Simulation summary

## (0 0 1) orthorhombic CdNaAs surface in Pnma, 8.0 Å thick layer
r2SCAN results
mean nearest-neighbour distance: 2.745 angstrom
film thickness t from the outermost nuclear positions: 6.908 angstrom
shortest interatomic distance: 2.607 angstrom

## (0 1 0) orthorhombic Nb₃AsP₂ surface in Fdd2, 7.1 Å thick layer
r2SCAN results
mean nearest-neighbour distance: 2.475 angstrom
film thickness t from the outermost nuclear positions: 6.070 angstrom
shortest interatomic distance: 2.379 angstrom

## Cr2Al3 in P4132, (001) surface, 8.1 Å film
PBEsol results
remark: doubtful
mean nearest-neighbour distance: 2.486 angstrom
film thickness t from the outermost nuclear positions: 7.444 angstrom
shortest interatomic distance: 2.238 angstrom

## (0001) hexagonal Sn₃Co₂ surface in P6₃/mmc, 12.6 Å thick layer
r2SCAN results
mean nearest-neighbour distance: 2.531 angstrom
film thickness t from the outermost nuclear positions: 10.66 angstrom
shortest interatomic distance: 2.435 angstrom

## (0001) hexagonal InCa₃N₃ surface in P6₃/m, 12.5 Å thick layer
HSE06 results
mean nearest-neighbour distance: 2.233 angstrom
film thickness t from the outermost nuclear positions: 10.66 angstrom
shortest interatomic distance: 2.087 angstrom

## YCuOSe in P4/nmm, (100) surface, 3.8 Å film
HSE06 results
mean nearest-neighbour distance: 2.254 angstrom
film thickness t from the outermost nuclear positions: 2.841 angstrom
shortest interatomic distance: 2.116 angstrom

## Ti2FeCoSb2 in R3m, (11-20) surface, 6.2 Å film
PBEsol results
mean nearest-neighbour distance: 2.414 angstrom
film thickness t from the outermost nuclear positions: 4.391 angstrom
shortest interatomic distance: 2.336 angstrom

## (101̄0) hexagonal Ag₆Sr₂Ba surface in P6/mmm, 14.2 Å thick layer
r2SCAN results
mean nearest-neighbour distance: 2.973 angstrom
film thickness t from the outermost nuclear positions: 12.05 angstrom
shortest interatomic distance: 2.738 angstrom

## (0 1 0) orthorhombic YbF₃ surface, 16.9 Å thick layer
PBEsol results
mean nearest-neighbour distance: 2.200 angstrom
film thickness t from the outermost nuclear positions: 15.99 angstrom
shortest interatomic distance: 2.159 angstrom

## IrRh2In3, (010) film, about 13 Å thick ({110} on the underlying cubic axes), with Zn for the outermost In
PBEsol results
mean nearest-neighbour distance: 2.688 angstrom
height difference Δz between the highest and lowest atoms: 10.73 angstrom
first-neighbor distance from a substitutional site to the film's host atoms: 2.667 angstrom

## rock-salt CrN in Fm-3m, (001) surface, 4.1 Å film
PBEsol results
remark: not the ground state; doubtful
mean nearest-neighbour distance: 1.903 angstrom
shortest interatomic distance: 1.903 angstrom

## CsI4 in P21/c, (001) surface, 20.4 Å film
r2SCAN results
mean nearest-neighbour distance: 3.092 angstrom
film thickness t from the outermost nuclear positions: 19.65 angstrom
shortest interatomic distance: 2.807 angstrom

## monoclinic SnZr₄Se₁₀ in C2/m, sheet, 2-layer slab
HSE06+D3 results
mean nearest-neighbour distance: 2.664 angstrom
height difference Δz between the highest and lowest atoms: 9.819 angstrom
mean interlayer distance: 6.370 angstrom

## (0 1 0) orthorhombic CuV₉ surface in Cmmm, 7.9 Å thick layer
r2SCAN results
mean nearest-neighbour distance: 2.408 angstrom
film thickness t from the outermost nuclear positions: 5.833 angstrom
shortest interatomic distance: 2.392 angstrom

## (0 1 0) monoclinic BiCd₂Ag₃O₆ surface in C2/m, 10.1 Å thick layer
r2SCAN results
mean nearest-neighbour distance: 2.104 angstrom
film thickness t from the outermost nuclear positions: 8.168 angstrom
shortest interatomic distance: 2.045 angstrom

## (101̄0) hexagonal AlPt₂Y₃Mg₃ surface in P6̄2m, 6.4 Å thick layer
r2SCAN results
mean nearest-neighbour distance: 2.756 angstrom
film thickness t from the outermost nuclear positions: 5.034 angstrom
shortest interatomic distance: 2.688 angstrom

## (101̄0) hexagonal Bi₂ZnSc₆ surface in P6̄2m, 6.7 Å thick layer
r2SCAN results
mean nearest-neighbour distance: 2.881 angstrom
film thickness t from the outermost nuclear positions: 4.644 angstrom
shortest interatomic distance: 2.728 angstrom

## (101̄0) trigonal Ir₂LaMgGe₂ surface in P3̄m1, 7.5 Å thick layer
PBEsol results
mean nearest-neighbour distance: 2.553 angstrom
film thickness t from the outermost nuclear positions: 6.513 angstrom
shortest interatomic distance: 2.342 angstrom

## (1 1 0) tetragonal NbTi₂Mg surface in P4/mmm, 7.0 Å thick layer
r2SCAN results
mean nearest-neighbour distance: 2.756 angstrom
film thickness t from the outermost nuclear positions: 4.666 angstrom
shortest interatomic distance: 2.663 angstrom

## monoclinic AgNCO in P2₁/m, sheet, 2-layer slab
r²SCAN+D3(BJ) results
mean nearest-neighbour distance: 1.413 angstrom
height difference Δz between the highest and lowest atoms: 12.47 angstrom
mean interlayer distance: 5.607 angstrom

## (1 0 0) orthorhombic GaY₂Si₂ surface in Immm, 8.0 Å thick layer
r2SCAN results
mean nearest-neighbour distance: 2.668 angstrom
film thickness t from the outermost nuclear positions: 6.281 angstrom
shortest interatomic distance: 2.391 angstrom

## (0 1 0) monoclinic HgGeSe surface in P2₁/m, 4.0 Å thick layer
PBEsol results
mean nearest-neighbour distance: 2.687 angstrom
film thickness t from the outermost nuclear positions: 2.191 angstrom
shortest interatomic distance: 2.578 angstrom

## (0 0 1) orthorhombic RuW₅Ta₆ surface in Immm, 20.3 Å thick layer
r2SCAN results
mean nearest-neighbour distance: 2.754 angstrom
film thickness t from the outermost nuclear positions: 18.08 angstrom
shortest interatomic distance: 2.705 angstrom

## tetragonal Ni₅SiSe₂ in I4/mmm, sheet, layer number N = 1
r²SCAN+D3(BJ) results
mean nearest-neighbour distance: 2.347 angstrom
height difference Δz between the highest and lowest atoms: 6.357 angstrom
unit-cell parameter a: 3.526 angstrom